[HSE06 (partly with r2SCAN force constants) + T-matrix and Boltzmann transport] 2H-AlN, substitutional Fe on the Al site, orientation-averaged, defect charge +1, spin moment 4 μB, concentration 1·10²⁰ cm⁻³, neglecting scattering by free electrons and holes (remark: the same calculation in r2SCAN missed its lab check on dopants that give free carriers; the defect's scattering is probably a little low; leaves out scattering by the defect's spin or reorientation): lattice thermal conductivity at 300 K (with only the defect's force-constant change) = 206 W/(m K)
[HSE06] α-AlF3 (R-3c), interstitial Cl, with the pure elements as reservoirs (remark: a lower state may be missing; not checked against measurements): formation energy with Fermi level at valence band top (charge +1) = 1.64 eV, formation energy with Fermi level at valence band top (charge 0) = 4.97 eV
[HSE06-D3(BJ)//r2SCAN+rVV10] hydroxylated monoclinic HfO2(-111), with 2.3 terminal OH and 2.3 bridging OH per nm², reaction O-H* + O-Hf(C5H5)(NMe2)2* → (O)2Hf(C5H5)(NMe2)* + HNMe2 (later ligand exchange; following O-H* + HfCp(NMe2)3 → O-Hf(C5H5)(NMe2)2* + HNMe2; the grafted Hf is bonded to two O of the surface), 1.31 nm² cell (remark: not checked against measurements): reaction energy (to the separated products) = 0.98 eV, reaction energy (to the adsorbed products, before desorption) = 0.39 eV, desorption energy of the gaseous product = 0.59 eV
[HSE06] 3C-SiC (F-43m), interstitial Mo (remark: a lower state may be missing; a further charge may be stable; this method missed its lab check): highest stable charge = 3 e, lowest stable charge = 0.00 e
[TASK on r2SCAN geometries] boron-doped 4H-SiC (P6_3mc) containing 3.0×10²¹ cm⁻³ of substitutional B_C (6.25% of that sublattice), neutral dopants periodically arranged on quasi-cubic sites (4 Si neighbors, symmetry 3m), undoped lattice constants from r2SCAN, SOC omitted (remark: not checked against measurements; another form is close in energy, and other methods may prefer it; its carriers are neither clearly free nor bound; the valence band edge is ill-defined): calculated mean energy of the minority-spin impurity band in the gap (above the valence band edge) = 0.35 eV, calculated bottom of the minority-spin impurity band in the gap (above the valence band edge) = -0.24 eV, calculated top of the minority-spin impurity band in the gap (above the valence band edge) = 0.97 eV, filling of the minority-spin impurity band in the gap = 41 %, share on B of the minority-spin impurity band in the gap = 26 %, share on B's neighbors of the minority-spin impurity band in the gap = 28 %
[PBEsol on r2SCAN geometries] NiSi (Pnma, No. 62), diffusion of interstitial Co, lattice constants ordered as b < a < c (remark: not checked against measurements): migration barrier (within the (100) plane) = 2.39 eV, migration barrier (in all three dimensions) = 2.71 eV, solution energy at the highest saddle (against bulk Co) = 2.90 eV, energy of the true interstitial above the lowest form, where it takes a host atom's site = 0.33 eV, migration barrier as a true interstitial, never resting on a host atom's site = 2.43 eV
[HSE06 on r2SCAN geometries] amorphous InGaZnO4 (cooled at 3 K/ps), Zn atom (bonded to 4 O; 3.50 Å from the defect) at an O vacancy holding one H (charge -1; as H on metal; the missing O was bonded to 3 Ga; nearest metals Ga at 1.9 Å, Ga at 2.4 Å, Ga at 2.5 Å, Ga at 2.7 Å and Zn at 3.4 Å) (remark: such values missed their lab check; a learned potential made the glass; it may ionize in a larger cell; metals trap two of the electrons, and in HSE06 such forms are almost never as stable as charge +1): quadrupole coupling C_Q of ⁶⁷Zn = 29.8 MHz
[HSE06] ceria (CeO2), Ru interstitial (remark: this charge state isn't settled): distance from the Ru atom to its nearest neighbour, O (charge +4) = 2.12 Å, distance from the Ru atom to its nearest neighbour, O (charge +3) = 2.10 Å, distance from the Ru atom to its nearest neighbour, O (charge +2) = 2.10 Å
[PBEsol on r2SCAN geometries] Sr dissolved interstitially in amorphous silicon nitride SiN:H with 20% H, EF − E_VBM = Eg/2 (remark: not checked against measurements; the glass is a bond-switching model; no lower charge was tried; the guest binds to a flaw of the glass in some cells): most stable charge state = 0.00 e
[transition-state theory on ωB97M-V//r2SCAN+rVV10] a-Si3N4 with 4.3 NH2/nm² and 4.3 NH/nm², reaction Mo(CO)6 → Mo(CO)5* + CO at a full inhibitor layer of CF3COOH (bound by CF3COOH + NH2* → C2O2F3* + NH3; 3.4 per nm²), supercell area 1.16 nm², p_gas = 10 Pa (remark: not checked against measurements; from a constrained structure, not a true saddle; its edge-sharing tetrahedra may be unusually reactive; one patch of a glass that a learned potential made; the slab has a lower form; with estimated vibrations): log10 of the net rate per site in s⁻¹, ignoring competing reactions (150 °C) = -13.8, log10 of the net rate per site in s⁻¹, ignoring competing reactions (250 °C) = -11.2, log10 of the net rate per site in s⁻¹, ignoring competing reactions (350 °C) = -9.4
[HISS] H interstitial defect in the vicinity of the monoclinic HfO2(001)/a-SiO2 interface, 4.4 Å into the amorphous SiO2 from interface 2, bonded to 1 O at charge +1, bonded to 1 Si at charge -1, Fermi level at the VBM of monoclinic HfO2, against H2 molecules (remark: one site in one model; its depth differs with its charge; not checked against measurements): formation energy (charge +1) = -2.90 eV
[B2GP-PLYP-D3(BJ)//ωB97X-D3(BJ)] Sn(OH)2 + OH dissociation channel of the isolated Sn(OH)3 molecule (remark: not checked against measurements): bond dissociation energy at 0 K = 1.70 eV
[ωB97X-D3(BJ)] gaseous TiCpF, name: (cyclopentadienyl)fluorotitanium: Hirshfeld charge on the Ti atom = 0.44 e, Hirshfeld charge on the cyclopentadienyl ligand = -0.11 e, Hirshfeld charge on the F atom = -0.33 e, Hirshfeld spin population on the Ti atom = 1.80, Hirshfeld spin population on the cyclopentadienyl ligand = 0.18, Hirshfeld spin population on the F atom = 0.02
[r2SCAN] B-substituted SiGe (F-43m, 1.56% B occupancy on the Ge site, 3.7×10²⁰ cm⁻³), ordered alloy phase, periodic dopants in the neutral charge state, undoped r2SCAN lattice vectors, spin-orbit effects omitted (remark: not checked against measurements): number of free holes per dopant = 1
[r2SCAN-D4//ωB97X-D3(BJ)] gas-phase reaction Si(CH3)3(N(CH3)2) + SiH(NH2)3 → SiH(CH3)3 + Si(NH2)3(N(CH3)2), second reactant: a molecular model of a hydride on nitride; surface modeled: silicon nitride (remark: not checked against measurements): activation enthalpy at 298 K (from separated reactants, singlet path) = 92.8 kJ/mol
[PBEsol on rescaled r2SCAN geometries] IrAl (Pm-3m, No. 221), free-standing [111] NW (diameter 0.57 nm), wire stoichiometry Al5Ir5, 10 atoms in the 1D unit cell (remark: this method missed its lab check on elements' work functions; counted from a Fermi level inside its gap): work function = 4.81 eV